First-principles data

At the r2SCAN+SOC level, Pt₃Te₅Se (space group R3) (remark: doubtful) shows a density of states within about 0.2 eV of the Fermi level of 0.407 states/eV per atom.
At the vdW-DF-C09 level, LaLi₄Ag₂ (space group I4/mmm) shows a density of states within about 0.2 eV of the Fermi level of 0.594 states/eV per atom.
At the HSEsol level, CaCd₂PdPt (space group Cmcm) (remark: doubtful) shows a density of states within about 0.2 eV of the Fermi level of 0.268 states/eV per atom.
At the LDA level, La₂AlSi (space group Amm2) shows a density of states within about 0.2 eV of the Fermi level of 0.987 states/eV per atom and a mean Fermi velocity of 2.452 10⁵ m/s.
At the AM05 level, CaNiCu (space group Imma) shows a density of states within about 0.2 eV of the Fermi level of 0.357 states/eV per atom.
According to HSE06, Nb2Cu (space group I4/mcm) has a density of states within about 0.2 eV of the Fermi level of 0.582 states/eV per atom.
According to HSE12s, SrCaRh4Sn4 (space group Cmmm) (+1.5% uniaxial strain along [001]) has a density of states within about 0.2 eV of the Fermi level of 0.300 states/eV per atom, an energy relative to the unstrained cell of 2.056 meV/atom and a uniaxial stress, positive in tension of 1.888 GPa.
At the r2SCAN+rVV10 level, FeCr2S4 (space group C2/m) shows a density of states within about 0.2 eV of the Fermi level of 0.578 states/eV per atom.
At the r2SCAN level, TaGe2 (space group I4/mmm) (on the lattice of MoGe2) shows a density of states within about 0.2 eV of the Fermi level of 0.243 states/eV per atom, a mean Fermi velocity of 8.725 10⁵ m/s, a Drude plasma energy (mean over directions) of 6.055 eV, a Drude plasma energy (in the basal plane) of 6.489 eV, a Drude plasma energy (along c) of 5.077 eV and a resistivity times mean free path, ρλ (mean over directions) of 13.23 10⁻¹⁶ Ω m².
According to LDA, TaW3Rh2 (space group Cmmm) has a density of states within about 0.2 eV of the Fermi level of 0.571 states/eV per atom.
At the PBEsol level, CaCo₂SiGa (space group I4mm) shows a density of states within about 0.2 eV of the Fermi level of 0.555 states/eV per atom, a shear modulus (Hill average) of 58.89 GPa, a Young's modulus (Hill average) of 149.2 GPa, an elastic constant C11 of 177.1 GPa, an elastic constant C12 of 77.44 GPa and an elastic constant C13 of 75.51 GPa.
At the r2SCAN level, Sc₃Ir₂Sn₃ (space group P6̄2m) shows a density of states within about 0.2 eV of the Fermi level of 0.343 states/eV per atom.
According to r2SCAN, FeIr₂Rh (space group I4̄m2) (under 4 GPa pressure) has a density of states within about 0.2 eV of the Fermi level of 0.696 states/eV per atom, a mean Fermi velocity of 4.052 10⁵ m/s, a spin polarisation near the Fermi level of 7.62 % and a largest spin moment on one atom of 3.232 μB.
According to HISS, BaAu (space group P63/mmc) has a density of states within about 0.2 eV of the Fermi level of 0.481 states/eV per atom and a mean Fermi velocity of 4.811 10⁵ m/s.
According to HSE12, MoB (space group I4₁/amd) has a density of states within about 0.2 eV of the Fermi level of 0.240 states/eV per atom.
According to r2SCAN, TaMoAsP (space group Imm2) has a density of states within about 0.2 eV of the Fermi level of 0.357 states/eV per atom, a mean Fermi velocity of 5.030 10⁵ m/s, a Drude plasma energy (mean over directions) of 4.098 eV and a resistivity times mean free path, ρλ (mean over directions) of 16.34 10⁻¹⁶ Ω m².